Crystal & Symmetry & Functional & Result \\
\hline
La$_{6}$P$_{2}$NS$_{3}$ & C2/m & r2SCAN+rVV10 & La 5d orbital occupancy per atom 1.8; normalized first moment of the occupied La 5d projected density of states about E$_{F}$ -2.88 eV; La 4f orbital occupancy per atom 0.2; normalized first moment of the occupied La 4f projected density of states about E$_{F}$ -2.47 eV; P 3p orbital occupancy per atom 3.7; normalized first moment of the occupied P 3p projected density of states about E$_{F}$ -2.51 eV \\
ZrCo2GaAl4 & I4/mmm & r2SCAN & Zr 4d orbital occupancy per atom 3.4; normalized first moment of the occupied Zr 4d projected density of states about E$_{F}$ -2.19 eV; Co 3d orbital occupancy per atom 8.1; normalized first moment of the occupied Co 3d projected density of states about E$_{F}$ -1.88 eV; Ga 4s orbital occupancy per atom 1.1; normalized first moment of the occupied Ga 4s projected density of states about E$_{F}$ -6.28 eV \\
TiFe$_{5}$Co$_{6}$ & Cmmm & r2SCAN & Ti 3d orbital occupancy per atom 3.0; normalized first moment of the occupied Ti 3d projected density of states about E$_{F}$ -2.84 eV; Fe 3d orbital occupancy per atom 6.6; normalized first moment of the occupied Fe 3d projected density of states about E$_{F}$ -3.63 eV; Co 3d orbital occupancy per atom 7.8; normalized first moment of the occupied Co 3d projected density of states about E$_{F}$ -2.97 eV \\
NaCuTiTeSe$_{2}$ & P2$_{1}$/m & r2SCAN & Te 5p orbital occupancy per atom 4.6; normalized first moment of the occupied Te 5p projected density of states about E$_{F}$ -3.15 eV; Se 4p orbital occupancy per atom 4.8; normalized first moment of the occupied Se 4p projected density of states about E$_{F}$ -3.43 eV \\
SrAg$_{4}$In & F$\bar{4}$3m & r2SCAN & Ag 4d orbital occupancy per atom 9.9; normalized first moment of the occupied Ag 4d projected density of states about E$_{F}$ -4.82 eV; In 5s orbital occupancy per atom 1.6; normalized first moment of the occupied In 5s projected density of states about E$_{F}$ -5.20 eV; In 5p orbital occupancy per atom 2.8; normalized first moment of the occupied In 5p projected density of states about E$_{F}$ -1.92 eV \\
LaRhN$_{3}$ & Cmmm & r2SCAN & N 2p orbital occupancy per atom 3.5; normalized first moment of the occupied N 2p projected density of states about E$_{F}$ -5.23 eV \\
Sc4PdGa12 & Im-3m & r2SCAN & Ga 4p orbital occupancy per atom 2.2; normalized first moment of the occupied Ga 4p projected density of states about E$_{F}$ -3.90 eV \\
Li$_{6}$CdPb & R$\bar{3}$m & r2SCAN & Cd 4d orbital occupancy per atom 10; normalized first moment of the occupied Cd 4d projected density of states about E$_{F}$ -9.04 eV; Pb 6s orbital occupancy per atom 1.7; normalized first moment of the occupied Pb 6s projected density of states about E$_{F}$ -8.54 eV; Pb 6p orbital occupancy per atom 4.0; normalized first moment of the occupied Pb 6p projected density of states about E$_{F}$ -1.62 eV \\